At the PBEsol level, tetragonal CsMg4PAs2 (P4/mmm) shows a calculated band gap of 1.19 eV.
According to r2SCAN, orthorhombic TaIrSi2 (Pmc21) has a density of states within about 0.2 eV of the Fermi level of 0.280 states/eV per atom.
At the MACE-MPA-0 (machine-learned potential) level, orthorhombic MnTe (Cmc21) (uniaxial strain ∥ [100]: +2.4%) (remark: doubtful) shows an energy relative to the unstrained cell of 1.835 meV/atom and a uniaxial stress, positive in tension of 0.756 GPa.
According to PBEsol, monoclinic Ca6S5Se (C2/m) has a volume of 22.8 Å³ per atom.
At the r2SCAN+D3(BJ) level, orthorhombic KNaCa2Cl2Br4 (Amm2) shows a mean electronic relative permittivity of 2.889 and a long-wavelength refractive index (mean over directions) of 1.700.
According to PET-OMat-S (machine-learned potential), rhombohedral PdPt2Sb2 (R-3m) has a shear modulus (Hill average) of 23.47 GPa, a Young's modulus (Hill average) of 65.94 GPa, an elastic constant C11 of 142.4 GPa, an elastic constant C12 of 111.4 GPa, an elastic constant C13 of 91.47 GPa and an elastic constant C33 of 163.7 GPa.
At the PBEsol level, hexagonal LaCuSi (P63/mmc) (uniaxial strain ∥ [11-20]: -1.5%) (remark: without LO-TO splitting) shows a highest zone-center phonon frequency of 304 cm⁻¹.
According to rev-vdW-DF2, TiTe (I41md) (on the lattice of HfTe) (remark: without LO-TO splitting) has a highest zone-center phonon frequency of 206 cm⁻¹.